First-principles data

At the TASK level, tetragonal KNaCdSnS<sub>4</sub> (I-4) (+2.25% [100]/[001] shear strain) shows a calculated smallest valence-to-conduction band gap at the same k-point of 3.614 eV.
According to HSE06+D3(BJ), orthorhombic SNF<sub>3</sub> (Pnma) has a calculated smallest valence-to-conduction band gap at the same k-point of 6.076 eV.